NiIr (Cm)
functional: DFT (r2SCAN)
dNN(Ni–Ir): 2.54 angstrom

rhombohedral LiMn3CrO8 (R3m, rhombohedral)
functional: r2SCAN+U
volume: 10.4 Å³ per atom